Computed values

LDA predicts that Hg at the Ga position (5-fold site) in Ca2CuGa3Al4 (C222) (1 in 9) (remark: doubtful: it includes the strain energy of another functional's geometry) has a ΔE_sub of -0.10 eV.

r²SCAN gives Cd at the Sc position in ScTa2Al4 (I4/mmm) (1 in 4) a ΔE_sub of 2.76 eV.

HSE12+SOC gives the (010) facet of In3Al2NP4 (Cm) (7.8 Å film) a conduction band minimum below the vacuum level of 3.62 eV.

PET-OMat-S (machine-learned potential) predicts that Hf2GaC (P63/mmc) (remark: without LO-TO splitting) has a maximum zone-center phonon frequency (no LO-TO splitting) of 593 1/cm.

LDA gives the (100) facet of Ti3In (I4/mmm) (6.0 Å film) a work function of 4.12 eV.

r²SCAN-L gives HfZrMoIr (F-43m) a density of states N(E) averaged over approximately E_F ± 0.4 eV of 0.808 states/eV per atom.

PET-OMAD-S (machine-learned potential) predicts that Ge at the Si position in NiSiP2 (P3m1) (1 in 9) has a ΔE_sub of 0.36 eV.

PBEsol predicts that the (100) facet of LaRhGeO (P4/nmm) (8.2 Å film) has a surface formation energy of 1.40 J/m2.